Calculated properties

crystal, space group, case, functional, remark, result
Ge1 Si4 Sn1, "I-4m2, no. 119", "bismuth substitutional on tin, 1 of 5 replaced", PBEsol, doubtful, substitution energy 1.02 eV
4H-Ag, -, -, r2SCAN, -, density of states within about 0.4 eV of the Fermi level 0.278 states/eV per atom